Computed values

YScGa [P4/nmm] was studied in DFT (LDA), where its DOS near EF (about ±0.2 eV) equals 1.608 states/eV per atom.
Co2Cu5(100) [C2/m] (12.3 Å thin film) was studied in DFT-HSE06 (remark: doubtful: the cells may be in different spin or electronic states, so their differences needn't come from the stated change), where its DOS near EF (about ±0.2 eV) equals 0.257 states/eV per atom, its spin polarization near EF equals -14.59 % and its maximum local spin moment equals 2.152 μB.